{"compound": "TiSiO4", "space_group": "No. 65", "method": "rigid-ion Morse (force field)", "volume [Å³ per atom]": 9.4}
{"compound": "Sr6CSCl6", "space_group": "No. 123", "method": "SevenNet-0 (machine-learned potential)", "volume [Å³ per atom]": 29.6}
{"compound": "POI3", "space_group": "No. 31", "method": "HSE06+D3", "volume [Å³ per atom]": 40.9}
{"compound": "ZrHfSe2Te2", "space_group": "P2/m", "method": "r2SCAN+rVV10", "volume [Å³ per atom]": 28.4}
{"compound": "Fe6PtPdIr2", "space_group": "No. 99", "method": "r2SCAN", "remark": "not the ground state; doubtful: it relaxed to a cell whose proportions differ from the given one's by over 8%", "volume [Å³ per atom]": 13.4}
{"compound": "Cr3AgS8", "space_group": "No. 12", "method": "PBEsol", "volume [Å³ per atom]": 19.7}
{"compound": "MgPtF6", "space_group": "No. 163", "method": "r2SCAN", "volume [Å³ per atom]": 12.0}
{"compound": "hexagonal close-packed Ar", "method": "PBEsol+D3(BJ)", "volume [Å³ per atom]": 38.9}